DFT results

We ran ωB97M-V//r2SCAN+rVV10 on the reaction SiMe2(C2H4CF3)(NMe2) → SiMe2(C2H4CF3)* + NMe2* (SiMe2(C2H4CF3)(NMe2) = (dimethylamino)dimethyl(3,3,3-trifluoropropyl)silane) on a-HfO₂ with a surface OH coverage of 6.7 per nm² (1.19 nm² surface unit cell) (remark: r2SCAN+rVV10 missed its lab check on barriers; one patch of a glass that a learned potential made; other bonds change too; the saddle covers only part of the step) and found that its barrier height measured from the adsorbed state is 0.90 eV and its apparent barrier (transition state vs. separated reactants) is -0.61 eV.
When the reaction Ru(acac)2(CO)2 → Ru(acac)(CO)2* + acac* (Ru(acac)2(CO)2 = bis(acetylacetonato)dicarbonylruthenium) on clean Mo(110) surface (1.54 nm² surface unit cell) is calculated with RPBE//r2SCAN+rVV10 (remark: r2SCAN+rVV10 missed its lab check on barriers; a higher saddle may lie on the way; a lower path may exist; a structure isn't fully relaxed; an unconfirmed saddle; the adsorbed molecule has a nearly broken bond; the saddle may be that of another motion), the barrier height measured from the adsorbed state is 0.10 eV.
We ran rev-vdW-DF2//r2SCAN+rVV10 on the reaction Ru(dmbd)(CO)3 → RuC9H10O3* (in which the surface's Si-N bond parts; Ru(dmbd)(CO)3 = tricarbonyl(2,3-dimethylbutadiene)ruthenium) on a-Si₃N₄ with 4.3 F/nm² and 4.3 NH/nm² (1.16 nm² surface unit cell) (remark: r2SCAN+rVV10 missed its lab check on barriers; its edge-sharing tetrahedra may be unusually reactive; one patch of a glass that a learned potential made; the slab has a lower form) and found that its barrier height measured from the adsorbed state is 1.95 eV and its apparent barrier (transition state vs. separated reactants) is 1.26 eV.
We ran rev-vdW-DF2//r2SCAN+rVV10 on the reaction Hf(NEtMe)4 → Hf(NEtMe)3* + NEtMe* (Hf(NEtMe)4 = tetrakis(ethylmethylamido)hafnium) on a-InGaZnO₄ with a surface OH coverage of 6.9 per nm² (2.33 nm² surface unit cell) (remark: r2SCAN+rVV10 missed its lab check on barriers; a higher saddle may lie on the way; a lower path may exist; includes a rearrangement of the surface; one patch of a glass that a learned potential made; the adsorbed molecule has a nearly broken bond; the slab has a lower form) and found that its barrier height measured from the adsorbed state is 1.26 eV.
When the reaction MoOF3* + H2 → MoHF3(OH)* on NH₂/NH₃-terminated AlN(0001) (75%/25% of top-layer Al sites) after N-H* + MoOF₄ → N-MoOF₃* + HF (1.00 nm² surface unit cell) is calculated with r2SCAN+rVV10 (remark: not checked against measurements; the adsorbed and transition states count from slightly different forms of the surface; the polar slab has an unscreened field; the precursor's own reaction is doubtful; the reference surface relaxed to a lower form), the barrier height measured from the adsorbed state is 1.80 eV.
When the reaction Si(NCO)4 → SiC4N4O4(CH3)* (in which the surface's Si-C bond parts, with what it took from the surface in brackets) on methylated amorphous SiO2 (a model of SiOCH), with 2.8 Si-CH3 and 1.4 OH per nm² (1.45 nm² cell) is calculated with r2SCAN+rVV10 (remark: this method missed its lab check on barriers; one patch of a glass that a learned potential made; the slab may have a lower form), the barrier height measured from the adsorbed state is 2.81 eV and the apparent barrier (transition state vs. separated reactants) is 1.88 eV.
When the reaction Hf(NMe2)4 → Hf(NMe2)3* + NMe2* (Hf(NMe2)4 = tetrakis(dimethylamido)hafnium) on clean TiC(100) (1.21 nm² surface unit cell) is calculated with RPBE//r2SCAN+rVV10 (remark: r2SCAN+rVV10 missed its lab check on barriers; crowded by its periodic images), the barrier height measured from the adsorbed state is 0.98 eV and the apparent barrier (transition state vs. separated reactants) is 1.74 eV.
When the reaction Ru(acac)2(CO)2 → Ru(acac)(CO)2* + acac* (Ru(acac)2(CO)2 = bis(acetylacetonato)dicarbonylruthenium) on wurtzite-structure (B4) CoO(0001) with 5.7 bridging OH per nm², standing in for the native oxide of cobalt (1.40 nm² surface unit cell) is calculated with r2SCAN+rVV10 (remark: this method missed its lab check on barriers; a lower path may exist; a lower, reacted state exists), the barrier height measured from the adsorbed state is 1.11 eV.
We ran optB88-vdW//r2SCAN+rVV10 on the reaction Ru(chd)(CO)2* + H2 → RuH(CO)2(chd·H)* (and then RuC8H10O2 leaves to the gas) on amorphous Ta2O5 with 4.7 OH per nm², carrying the product of Ru(chd)(CO)3 → Ru(chd)(CO)2* + CO (1.27 nm² cell) (remark: not checked against measurements; a higher saddle may lie on the way; a lower path may exist; one patch of a glass that a learned potential made; the precursor's own reaction is doubtful; the saddle may be that of another motion; the slab has a lower form) and found that its barrier height measured from the adsorbed state is 0.82 eV and its apparent barrier (transition state vs. separated reactants) is 0.70 eV.
When the reaction Ge-H* + SiHCl3 → Ge-Cl* + SiH2Cl2 on H-passivated Ge(100)-2×1 with each dimer atom bonded to one H (1.28 nm² surface unit cell) is calculated with HSE06-D3(BJ)//r2SCAN+rVV10 (remark: r2SCAN+rVV10 missed its lab check on barriers), the barrier height measured from the adsorbed state is 1.37 eV and the apparent barrier (transition state vs. separated reactants) is 0.90 eV.
When the reaction MoCl5 → MoCl4* + Cl* at a full inhibitor layer of butanoic acid (bound by nPrCOOH → C4H7O2* + ½ H2; 5.6 per nm²) on clean TiN(100) (1.78 nm² surface unit cell) is calculated with optB88-vdW//r2SCAN+rVV10 (remark: not checked against measurements; an unconfirmed saddle; the adsorbed precursor is ionized, so this holds only at about one per cell), the barrier height measured from the adsorbed state is 2.28 eV.
We ran rev-vdW-DF2//r2SCAN+rVV10 on the reaction MoCl5 → MoCl4* + Cl* at a full inhibitor layer of bis(dimethylamino)dimethylsilane (bound by SiMe2(NMe2)2 + H* → SiC4H12N* + C2H7N; 2.0 per nm²) on amorphous MoO₃ with 4.1 OH/nm² (model of the native oxide on Mo) (1.46 nm² surface unit cell) (remark: not checked against measurements; a structure isn't fully relaxed; an unconfirmed saddle; one patch of a glass that a learned potential made) and found that its barrier height measured from the adsorbed state is 0.10 eV.
We ran optB88-vdW//r2SCAN+rVV10 on the reaction Ru(acac)2* + H2 → RuH(acac)* + Hacac on amorphous WO3 with 4.1 OH per nm² (a model of tungsten's native oxide), carrying the product of O-H* + Ru(acac)3 → O-Ru(acac)2* + Hacac (1.46 nm² surface unit cell) (remark: not checked against measurements; an approximate top, which may be no true saddle; an unconfirmed saddle; one patch of a glass that a learned potential made; the precursor's own reaction is doubtful) and found that its barrier height measured from the adsorbed state is 1.46 eV and its apparent barrier (transition state vs. separated reactants) is 1.34 eV.
When the reaction RuCpEt(CO)2 → C9H9O2Ru* + H* (by C-H scission; RuCpEt(CO)2 = dicarbonyl(cyclopentadienyl)(ethyl)ruthenium) on model ruthenium native oxide, disordered RuO₂ on Ru(0001), OH density 3.8 per nm² (1.57 nm² surface unit cell) is calculated with RPBE//r2SCAN+rVV10 (remark: r2SCAN+rVV10 missed its lab check on barriers; its electronic state is in doubt; one patch of a glass that a learned potential made), the barrier height measured from the adsorbed state is 0.51 eV and the apparent barrier (transition state vs. separated reactants) is 1.00 eV.
When the reaction Ru(tmm)(CO)3 → Ru(tmm)(CO)2* + CO* (Ru(tmm)(CO)3 = tricarbonyl(trimethylenemethane)ruthenium) on H-covered Co(0001) (1 ML, fcc sites) (0.84 nm² surface unit cell) is calculated with RPBE//r2SCAN+rVV10 (remark: r2SCAN+rVV10 missed its lab check on barriers; a lower path may exist), the barrier height measured from the adsorbed state is 3.14 eV and the apparent barrier (transition state vs. separated reactants) is 3.40 eV.
When the reaction Ru(acac)2(CO)2 → RuC12H14O6* (in which its C bonds to the surface's O; Ru(acac)2(CO)2 = bis(acetylacetonato)dicarbonylruthenium) on a-TiO₂ with a surface OH coverage of 4.1 per nm² (1.46 nm² surface unit cell) is calculated with HSE06-D3(BJ)//r2SCAN+rVV10 (remark: r2SCAN+rVV10 missed its lab check on barriers; a lower, reacted state exists; one patch of a glass that a learned potential made), the barrier height measured from the adsorbed state is 1.20 eV.
When the reaction Mo(cht)(CO)2* + H2 → MoH(CO)2(cht·H)* on Cu2O(100) with 5.6 bridging OH per nm² (a model of copper's native oxide), carrying the product of Mo(cht)(CO)3 → Mo(cht)(CO)2* + CO (1.43 nm² surface unit cell) is calculated with HSE06-D3(BJ)//r2SCAN+rVV10 (remark: not checked against measurements; the reference surface relaxed to a lower form), the barrier height measured from the adsorbed state is 1.13 eV, the apparent barrier (transition state vs. separated reactants) is 1.00 eV and the ΔE_rxn (separated reactants → adsorbed products) is 0.42 eV.
We ran HSE06-D3(BJ)//r2SCAN+rVV10 on the reaction O-H* + Ru(PhEt)(Et-chd) → O-Ru(PhEt)(Et-chd·H)* (Ru(PhEt)(Et-chd) = (1-ethyl-1,4-cyclohexadiene)(ethylbenzene)ruthenium) on OH/4H-SiC(0001) (one OH on every first-layer Si) (0.98 nm² surface unit cell) (remark: r2SCAN+rVV10 missed its lab check on barriers; a lower path may exist; crowded by its periodic images; on the hexagonally stacked one of this polytype's two terraces) and found that its barrier height measured from the adsorbed state is 2.12 eV and its apparent barrier (transition state vs. separated reactants) is 1.19 eV.
We ran RPBE//r2SCAN+rVV10 on the reaction Ru(dmpd)2 → Ru(dmpd)* + dmpd* (Ru(dmpd)2 = bis(2,4-dimethylpentadienyl)ruthenium) on clean Pt(111) surface (1.07 nm² surface unit cell) (remark: r2SCAN+rVV10 missed its lab check on barriers; a higher saddle may lie on the way; an unconfirmed saddle; its electronic state is in doubt; the adsorbed molecule has a nearly broken bond) and found that its barrier height measured from the adsorbed state is 0.92 eV.
We ran r2SCAN+rVV10 on the reaction PH2(tBu) → PH(tBu)* + H* (PH2(tBu) = (tert-butyl)phosphine) on hydrogen-passivated Si₀.₅Ge₀.₅(100)-(2×1) surface with a single H on every dimer atom (1.22 nm² surface unit cell) (remark: this method missed its lab check on barriers; one random arrangement of the alloy) and found that its barrier height measured from the adsorbed state is 0.86 eV and its apparent barrier (transition state vs. separated reactants) is 0.51 eV.
When the reaction Si-H* + MoO2Cl2 → Si-MoO2Cl* + HCl on Si(110) at 1 ML H coverage (one H on every top-layer Si) (1.25 nm² surface unit cell) is calculated with optB88-vdW//r2SCAN+rVV10 (remark: r2SCAN+rVV10 missed its lab check on barriers; a higher saddle may lie on the way; a spin crossing wasn't calculated; an unconfirmed saddle), the barrier height measured from the adsorbed state is 1.77 eV and the apparent barrier (transition state vs. separated reactants) is 1.32 eV.
When the reaction Hf(NEtMe)4 → Hf(NEtMe)3* + NEtMe* (Hf(NEtMe)4 = tetrakis(ethylmethylamido)hafnium) on clean NiAl(110) (0.92 nm² surface unit cell) is calculated with optB88-vdW//r2SCAN+rVV10 (remark: r2SCAN+rVV10 missed its lab check on barriers; crowded by its periodic images), the barrier height measured from the adsorbed state is 0.62 eV and the apparent barrier (transition state vs. separated reactants) is -1.65 eV.
We ran optB88-vdW//r2SCAN+rVV10 on the reaction [C6H5N]H* + Ru(EtCp)2 → [C6H5N]Ru(EtCp)* + EtCpH (Ru(EtCp)2 = bis(ethylcyclopentadienyl)ruthenium) at a full inhibitor layer of aniline (bound by aniline → C6H6N* + ½ H2; 3.3 per nm²) on bare Ru(10-10) (0.92 nm² cell) (remark: not checked against measurements; a spectator ligand has slipped on or left its metal; an unconfirmed saddle; crowded by its periodic images; its electronic state is in doubt; r2SCAN+rVV10's magnetism here may be an artefact) and found that its barrier height measured from the adsorbed state is 3.33 eV.
We ran optB88-vdW//r2SCAN+rVV10 on the reaction C4H12NSi* + H2O → C4H13NSi + OH* at a full inhibitor layer of bis(dimethylamino)dimethylsilane (bound by SiMe2(NMe2)2 → SiC4H12N* + C2H6N*; 1.3 per nm²) on bare C54-TiSi2(001) (1.57 nm² cell) (remark: r2SCAN+rVV10 missed its lab check on layers' densities and losses; the slab has a lower form) and found that its barrier height measured from the adsorbed state is 0.54 eV, its apparent barrier (transition state vs. separated reactants) is -0.17 eV, its ΔE_rxn (separated reactants → adsorbed products) is -1.31 eV, its reaction energy between isolated reactants and isolated products is 0.03 eV and its byproduct desorption energy, E_des is 1.34 eV.
We ran rev-vdW-DF2//r2SCAN+rVV10 on the reaction [C3H2N2]H* + MoCl5 → [C3H2N2]MoCl4* + HCl at a full inhibitor layer of imidazole (bound by imidazole → C3H3N2* + ½ H2; 6.1 per nm²) on clean W(110) surface (1.48 nm² surface unit cell) (remark: not checked against measurements; from a constrained structure, not a true saddle; the adsorbed precursor is ionized, so this holds only at about one per cell) and found that its barrier height measured from the adsorbed state is 2.36 eV.
We ran HSE06-D3(BJ)//r2SCAN+rVV10 on the reaction O-H* + MoO2(acac)2 → O-MoO2(acac)* + Hacac (MoO2(acac)2 = bis(acetylacetonato)dioxomolybdenum) on hydroxylated ZrO₂(1̄11) in the monoclinic phase, with 4.5 bridging OH/nm² (1.33 nm² surface unit cell) (remark: r2SCAN+rVV10 missed its lab check on barriers; includes a rearrangement of the surface) and found that its barrier height measured from the adsorbed state is 0.84 eV.
When the reaction C2H3O2* → CH3* + CO2 at a full inhibitor layer of acetic acid (bound by AcOH → C2H3O2* + ½ H2; 5.2 per nm²) on bare cubic-phase TaN(100) with a distortion (1.54 nm² surface unit cell) is calculated with RPBE//r2SCAN+rVV10 (remark: r2SCAN+rVV10 missed its lab check on layers' densities and losses; a higher saddle may lie on the way; the ideal slab's distortion is peculiar to this cell), the activation barrier is 2.90 eV.
When the reaction C6H6N* + H* → aniline at a full inhibitor layer of aniline (bound by aniline + OH* → C6H6N* + H2O; 3.3 per nm²) on hydroxylated hexagonal La₂O₃(0001) (10.0 OH/nm²) (1.20 nm² surface unit cell) is calculated with rev-vdW-DF2//r2SCAN+rVV10 (remark: r2SCAN+rVV10 missed its lab check on layers' densities and losses; the slab has a lower form; the surface has many forms, and lower ones may exist), the activation barrier is 0.69 eV and the ΔE_rxn to the adsorbed products is 0.36 eV.
When the reaction Ru(dmbd)(CO)3 → C9H9O3Ru* + H* (by C-H scission; Ru(dmbd)(CO)3 = tricarbonyl(2,3-dimethylbutadiene)ruthenium) on bare NiSi(010), in the setting Pnma, whose b is the shortest axis (1.13 nm² cell) is calculated with r2SCAN+rVV10 (remark: this method missed its lab check on barriers; a lower path may exist; a lower, reacted state exists; includes a rearrangement of the surface; the slab has a lower form), the barrier height measured from the adsorbed state is 1.36 eV.